Ba3Sr5S8 in Amm2 was studied in DFT-LDA, where its harmonic average of the effective mass of holes over crystal directions equals 0.434 m_e.

Within r2SCAN+D3(BJ), a nanosheet of Te<sub>2</sub>As<sub>2</sub>S in R-3m (3 ML) is found to have a harmonic average of the effective mass of holes over crystal directions of 1.036 m_e.

A sheet of ZnPS3 in P-1 (2 layers) was studied in GLLB-SC (remark: doubtful), where its harmonic average of the effective mass of holes over crystal directions equals 0.693 m_e.

Within DFT (PBEsol), Ca<sub>4</sub>MgTe<sub>5</sub> in Immm is found to have a harmonic average of the effective mass of holes over crystal directions of 0.336 m_e, a Voigt–Reuss–Hill shear modulus of 25.59 GPa, a VRH Young's modulus of 63.79 GPa, a highest Γ-point phonon frequency of the simulation cell of 214.2 1/cm, a Poisson's ratio (Voigt–Reuss–Hill average) of 0.246 and a longitudinal sound velocity v<sub>l</sub> (polycrystalline) of 4.100 km s⁻¹.

Within r2SCAN meta-GGA, Ba3SrZr2S4Te4 in Amm2 (remark: doubtful: the gap is so narrow that the bands may be inverted) is found to have a harmonic average of the effective mass of holes over crystal directions of 0.331 m_e.

BaCu<sub>2</sub>HfSe<sub>4</sub> in I222 was studied in r2SCAN+SOC, where its harmonic average of the effective mass of holes over crystal directions equals 0.596 m_e.

Within r2SCAN meta-GGA, Pb<sub>2</sub>CdO<sub>2</sub>I<sub>2</sub> in C2/m is found to have a harmonic average of the effective mass of holes over crystal directions of 1.079 m_e.

Within mTASK, a sheet of TiSnPtS6 in R3 (3 layers) (remark: doubtful) is found to have a harmonic average of the effective mass of holes over crystal directions of 0.786 m_e.

A nanosheet of gallium sesquiselenide in C2/m (1L) was studied in PBEsol+D3(BJ), where its harmonic average of the effective mass of holes over crystal directions equals 0.367 m_e.

Pb<sub>8</sub>Se<sub>3</sub>S<sub>3</sub>Te<sub>2</sub> in F222 was studied in EV93 (remark: doubtful), where its harmonic average of the effective mass of holes over crystal directions equals 0.131 m_e.

Cu<sub>2</sub>CrS<sub>4</sub> in P-42m was studied in mTASK (remark: doubtful), where its harmonic average of the effective mass of holes over crystal directions equals 0.755 m_e.

CaMgF<sub>4</sub> in P4/mmm was studied in DFT (PBEsol), where its harmonic average of the effective mass of holes over crystal directions equals 1.903 m_e and its mixing enthalpy with respect to Fm-3m CaF<sub>2</sub> and Fm-3m MgF<sub>2</sub> equals 41.25 meV per atom.